First-principles data

Q: What does RPBE at r2SCAN's lattice give for C on Al's site next to La on Al's site in α-Al2O3 [R-3c] (charge +2, C1 symmetry)?
A: The mean distance from C to 3 O neighbours (for the defect's C) is 1.302 Å.